Compound  Space group  Method  Result
Mg2ZrTaN4  Cmmm, no. 65  MGGAC  mean density of states in a window of roughly ±0.4 eV centred on EF 0.110 states/eV per atom
CsAgZnSe2  Cmme  MACE-MPA-0 (machine-learned potential)  lowest optical-branch frequency at the BZ center (negative for an imaginary mode) 24.28 cm-1